Simulation summary

We ran transition-state theory on optB88-vdW//r2SCAN+rVV10 on bis(ethylcyclopentadienyl)ruthenium adsorbed on a full inhibitor layer of acetylacetone (enol) (bound by Hacac → C5H7O2* + H*; 0.7 per nm²) on amorphous SiO2 with 4.1 OH per nm² (1.45 nm² cell, gas at 10 Pa) (remark: not checked against measurements; one patch of a glass that a learned potential made; the slab has a lower form; with estimated vibrations) and found that its log10 of the equilibrium fractional coverage by the intact molecule, ignoring reactions (250 °C) is -2.2.

We ran transition-state theory on r2SCAN+rVV10 on HfCl4 adsorbed on a full inhibitor layer of acetylacetone (enol) (bound by Hacac + OH* → C5H7O2* + H2O; 2.5 per nm²) on model Ru native oxide: disordered RuO2 overlayer on Ru(0001), 3.8 OH per nm² (supercell area 1.57 nm², p_gas = 10 Pa) (remark: not checked against measurements; one patch of a glass that a learned potential made; with estimated vibrations) and found that its log10 of the equilibrium fractional coverage by the intact molecule, ignoring reactions (250 °C) is 0.0.